Computed values

orthorhombic ScPtSi in Pnma, orthorhombic, (100) slab, terminated by half a layer of Sc, with PtSi beneath by DFT (r2SCAN) → vertical relaxation of surface scandium (negative towards the centre of the slab) -0.33 Å
Ti2Ir in I4/mmm, (101) surface, ending in Ti over Ir by DFT (r2SCAN) → vertical relaxation of surface titanium (negative towards the centre of the slab) -0.05 Å
FeCo5Al6 in Cmmm, (010) surface, ending in Co2Al2 over FeCoAl2 by DFT (r2SCAN) → vertical relaxation of surface aluminum (negative towards the centre of the slab) 0.05 Å, vertical relaxation of surface cobalt (negative towards the centre of the slab) -0.01 Å
LaV(PO4)2 in C2, (100) surface, ending in O over O by r2SCAN+U → vertical relaxation of surface oxygen (negative towards the centre of the slab) 0.08 Å
tetragonal RbAuO in I4/mmm, tetragonal, (001) slab, RbAuO-terminated, with RbAuO beneath by DFT (r2SCAN) → vertical relaxation of surface rubidium (negative towards the centre of the slab) -0.03 Å, vertical relaxation of surface gold (negative towards the centre of the slab) -0.06 Å, vertical relaxation of surface oxygen (negative towards the centre of the slab) -0.07 Å
alpha-tin selenide in Pnma, orthorhombic, (011) slab, Se-terminated, with Sn beneath by r2SCAN+rVV10 → vertical relaxation of surface selenium (negative towards the centre of the slab) -0.21 Å
1T-HfS2 in P-3m1, (0001) surface, ending in S over Hf by r2SCAN+rVV10 → vertical relaxation of surface sulfur (negative towards the centre of the slab) 0.01 Å
tetragonal Nb<sub>5</sub>Pd<sub>4</sub>P<sub>4</sub> in I4/m, tetragonal, (001) slab, Nb<sub>5</sub>Pd<sub>4</sub>P<sub>4</sub>-terminated, with Nb<sub>5</sub>Pd<sub>4</sub>P<sub>4</sub> beneath by DFT (r2SCAN) → vertical relaxation of surface niobium (negative towards the centre of the slab) -0.24 Å, vertical relaxation of surface palladium (negative towards the centre of the slab) 0.03 Å, vertical relaxation of surface phosphorus (negative towards the centre of the slab) 0.09 Å